{"compound": "the reaction N2H4* + F* → NH2NH* + HF* on Mo(110)", "method": "harmonic transition-state theory on rev-vdW-DF2", "remark": "this method missed its lab check on barriers", "log10 of the backward rate constant in s⁻¹ (300 °C, per site at unit coverages)": 8.6}
{"compound": "Cu_4 cluster on α-cristobalite SiO2(101) (2.4 OSiMe3/nm², 2.4 OH/nm²)", "system": "adsorption only, no surface reaction", "method": "rev-vdW-DF2", "remark": "the same calculation in r2SCAN+rVV10 missed its lab check; may include a change of the surface itself; an atom lies within the surface; the flat form isn't level", "energy of the heaped or upright form less the flat-lying form [eV]": -0.33}
{"compound": "SiMe4 adsorbed on amorphous HfO2 with 6.7 OH per nm²", "system": "coverage 0.84 per nm², intact", "method": "r²SCAN+rVV10", "remark": "not checked against measurements; one small patch, and a learned potential made the glass", "adsorption energy (negative if bound) [eV]": -0.66}
{"compound": "Al(C2H5)Cl* → AlCl* + C2H5* on Al/Co-terminated CoAl(110)", "method": "RPBE//rev-vdW-DF2", "activation barrier from the adsorbed reactant [eV]": 0.47}